According to r²SCAN, Al2HfLaNi4 in P-6m2 has a shortest Ni–Al distance of 2.45 Å, a shortest Hf–Ni distance of 2.53 Å and a shortest La–Ni distance of 3.02 Å. According to r²SCAN, Mg3NiGa3 in C2/m has an elastic stiffness constant C11 of 127 GPa, an elastic stiffness constant C12 of 44.0 GPa, an elastic stiffness constant C13 of 41.8 GPa, an elastic stiffness constant C22 of 91.6 GPa, an elastic stiffness constant C23 of 55.5 GPa and an elastic stiffness constant C33 of 103 GPa. According to r²SCAN, ErTmO2(CN2) in P3m1 has an energy spacing of the two uppermost valence bands of 0.00 eV. At the HSE06 level, Be2CsF8Ga in R-3m shows a theoretical electronic band gap of 8.38 eV. According to r2SCAN+rVV10, CaKS4Ta in P2_1/m has a cell volume per atom of 26.8 Å³/atom. According to r²SCAN, H2TeU in Pmmn has a conduction-band density-of-states effective mass of 6.7 m₀, a conduction band effective density of states Nc at room temperature of 4.3e+20 cm^-3, a splitting between the lowest CB and the next like-spin CB of 0.07 eV, a hole effective mass mp* of 0.45 m₀, a hole density-of-states effective mass of 0.51 m₀ and a NV (300 K) of 9.2e+18 cm^-3. According to r²SCAN, Ge2HoPt in Immm has a bare intraband plasma frequency ħω_p of 3.49 eV, a lowest bare plasma energy over all polarisations of 2.46 eV, a lowest plasmon energy of 16.80 eV, a solar absorptance αs (opaque) of 49 %, a visible light transmittance of a 10 nm film of 24 % and a spectral extent of optical hyperbolicity of 0.00 eV. According to r2SCAN+rVV10, KRbSSiTe2 in C2/m has an energy spacing of the two uppermost valence bands of 0.09 eV. According to r²SCAN, Sc6Ni18Ge11 in Immm has a mean Bader effective charge QB of Sc of 1.58 e, a mean Bader effective charge QB of Ni of -0.37 e and a mean Bader effective charge QB of Ge of -0.25 e. At the r²SCAN level, CaCoLa2Sr in P4/mmm shows an absolute value of the nuclear quadrupole coupling constant of calcium of 1.94 MHz, a highest Ca NQR frequency of 0.416 MHz, an electric field gradient (EFG) Vzz at lanthanum nuclei of -6.37 ×10²¹ V/m², a quadrupole asymmetry parameter for lanthanum of 0.81, an absolute value of the nuclear quadrupole coupling constant of lanthanum of 31.7 MHz and a highest La NQR frequency of 6.32 MHz. At the r²SCAN level, IrNbSr in P4/nmm shows an electric field gradient (EFG) Vzz at strontium nuclei of -1.72 ×10²¹ V/m², a quadrupole asymmetry parameter for strontium of 0.00, an absolute value of the nuclear quadrupole coupling constant of strontium of 12.6 MHz, a highest Sr NQR frequency of 2.11 MHz, an electric field gradient (EFG) Vzz at niobium nuclei of 7.92 ×10²¹ V/m² and a quadrupole asymmetry parameter for niobium of 0.00. According to r²SCAN, As2Cu8P in Immm has a volume-normalised absorption cross-section of a small spherical particle in water over 400–700 nm of 17 μm²/μm³ and a volume-normalised absorption cross-section of a small spherical particle in water over 700–1350 nm of 6.2 μm²/μm³. According to HSE06, HLiN2O6 in C2/c has a theoretical smallest direct band-gap energy Eg,dir of 5.20 eV and a theoretical band gap including spin-orbit coupling of 5.20 eV. At the r²SCAN level, CaRuSn2 in Cmcm shows a bare intraband plasma frequency ħω_p of 4.15 eV, a lowest bare plasma energy over all polarisations of 2.78 eV, a lowest plasmon energy of 15.09 eV, a solar absorptance αs (opaque) of 47 %, a visible light transmittance of a 10 nm film of 34 % and a spectral extent of optical hyperbolicity of 0.00 eV. According to r2SCAN+U+rVV10, Cl6InKNi in P312 has a shortest Ni–Cl distance of 2.42 Å, a shortest In–Cl distance of 2.52 Å and a shortest K–Cl distance of 3.07 Å. According to r²SCAN, GeO2 (germanium dioxide) in Pna2_1 has a shear modulus μ of 21.5 GPa, a Young's modulus E of 48.1 GPa, a Poisson coefficient of 0.12, a density of 3.76 g/cm³, an inverse volume compressibility of 21.1 GPa and a universal anisotropy index A^U of 0.86. As measured, GeO2 (amorphous) has a Young's modulus of 43 GPa, a Poisson's ratio of 0.21 and a bulk modulus of 23.9 GPa. As measured, GeO2 (amorphous, vitreous) has a shear modulus of 18.1 GPa (298 K). As measured, GeO2 (phase not stated) has a density of 4.228 g/cm³ (298 K).